r2SCAN with HSE06's shift predicts that amorphous Si61Mg23B16 oxynitride with 47% N (remark: a learned potential made the glass) has a theoretical optical band gap (Tauc) of 5.17 eV and a refractive index at 633 nm of 1.772. r2SCAN+rVV10 predicts that glassy As0.27Ge0.27S0.26Se0.2 (remark: a learned potential made the glass) has a gravimetric density of 4.001 g/cm^3, a Young's modulus of elasticity of 24.8 GPa, a mean coordination number of 2.80, an average distance between bonded atoms of 2.374 angstrom and an energy of formation from the elements of -0.116 eV atom⁻¹. r2SCAN with HSE06's shift predicts that glassy Se0.47As0.37S0.16 (remark: a learned potential made the glass) has a refractive index at 1550 nm of 2.778. r2SCAN with HSE06's shift gives glassy tin indium zinc oxide (In/(Sn+In+Zn) = 0.39, Zn/(Sn+In+Zn) = 0.17) (remark: a learned potential made the glass) a refractive index at 633 nm of 2.104.